Computed values

Calculations on orthorhombic V$_{6}$Mo$_{5}$Al (#71) with r2SCAN yield a G of 76.9 GPa, an elastic modulus (E) of 207 GPa, a Poisson's ratio (μ) of 0.34, a density of 7.87 g/cm³, a bulk modulus (K) of 221 GPa and a universal anisotropy index (5G_V/G$_{R}$ + K$_{V}$/K$_{R}$ − 6) of 0.42. Calculations on hexagonal LaCo$_{4}$Ga (#191) with r2SCAN yield a NN Co–Co separation of 2.43 Å, a minimum Co–Ga interatomic distance of 2.60 Å and a minimum La–Co interatomic distance of 2.80 Å. Calculations on monoclinic MnPdO$_{4}$ (#14) with r2SCAN+U yield a C46 of -51.5 GPa. With r2SCAN+rVV10, we obtain for triclinic C$_{8}$H$_{8}$N$_{2}$OS (#2) a m$_{e}$* (DOS) of 9.4 m₀, a conduction band effective density of states N$_{c}$ at 300 K of 7.2e+20 cm⁻³, a CB1–CB2 separation of 0.13 eV, a hole effective mass of 2.7 m₀, a DOS effective mass m*$_{DOS}$ (holes) of 4.2 m₀ and a valence band effective density of states N$_{v}$ at 300 K of 2.1e+20 cm⁻³.